First-principles data

A (010) film of MgZn2S3 (about 12 Å thick ({110} on the underlying cubic axes)) was studied in PBE+D3(BJ), where its calculated electronic band gap equals 2.74 eV.
Within DFT-r2SCAN, NiCu4Al5 (space group Cm, #8) is found to have a calculated electronic band gap of 0.00 eV.
Within HSE06@PBE, Cs2LiSbI4Br2 (space group Pm, #6) is found to have a calculated electronic band gap of 1.01 eV.
Within DFT-PBEsol, Si3GeO8 (space group P-4m2, #115) is found to have a calculated electronic band gap of 4.66 eV.
The (100) surface of rutile GeO2 (space group P42/mnm) (9.0 Å film) was studied in LAK, where its calculated electronic band gap equals 2.78 eV. In the lab, bulk GeO2 (rutile, P42/mnm) shows a band gap of 4.68 eV.
Within PBE0@PBE, the (100) surface of Ga2Al3P3As2 (space group Imm2) (5.9 Å film) is found to have a calculated electronic band gap of 1.70 eV.
The (0001) surface of alpha-quartz SiO2 (space group P3221) (18.4 Å film) was studied in HSE06@PBE, where its calculated electronic band gap equals 5.53 eV. In experiments on bulk SiO2 (quartz, P3121), the band gap is 9.0 eV (approximate).
Within DFT (LDA), PbSi5C6 (space group P31m) is found to have a calculated electronic band gap of 1.97 eV.
The (11-20) surface of Zn2STe (space group P3m1) (6.1 Å film) was studied in HSE06@PBE, where its calculated electronic band gap equals 2.96 eV. In the lab, bulk ZnS0.5Te0.5 (alloy) shows a band gap of 2.36 eV.
Within HSE06@PBE, the (010) surface plane of InGa2P3 (space group Imm2, #44) (5.9 Å thin film) is found to have a calculated electronic band gap of 0.81 eV.
TiGe2O6 (space group C2, #5) was studied in DFT-HSE06, where its calculated electronic band gap equals 5.80 eV.
Within GW (G₀W₀@PBE), InGa2AlP2As2 (space group Pm) is found to have a calculated electronic band gap of 1.28 eV.
YScGa2N4 (space group P2/m, #10) was studied in PBE0, where its calculated electronic band gap equals 3.29 eV.
chalcopyrite CuInSe2 (space group I-42d, #122) was studied in DFT-HSE06, where its calculated electronic band gap equals 0.75 eV. In experiments on it, the band gap is 1.06 eV (0 K).
Within DFT-PBE, HfSnSe3S (space group P1, #1) is found to have a calculated electronic band gap of 0.00 eV.
The (100) surface plane of CdZn2S3 (space group I-4m2, #119) (7.9 Å thin film) was studied in HSE06@PBE, where its calculated electronic band gap equals 2.97 eV.